Within r2SCAN meta-GGA, Sr2AgGe3 (Fmmm) is found to have a ΔEf of -0.60 eV/atom. Within r2SCAN+rVV10, TlTe2 (Cmcm) is found to have a ΔEf of -0.11 eV/atom. xenotime-type ScAsO4 was studied in r2SCAN meta-GGA, where its ΔEf equals -2.47 eV/atom. Within HSE06 hybrid DFT, Y3TlO6 (R-3, #148) is found to have a ΔEf of -2.91 eV/atom. Within r2SCAN meta-GGA, In3Ti9O2 (C2/m, #12) is found to have a ΔEf of -0.97 eV/atom. Within r2SCAN meta-GGA, Ag4MgSc3 (P4/mmm, #123) is found to have a ΔEf of -0.25 eV/atom. Within r2SCAN+U, CrSbO4 (Cmmm) is found to have a ΔEf of -1.99 eV/atom. Within r2SCANh, AgCuHgSnSe4 (I-4) is found to have a ΔEf of -0.35 eV/atom.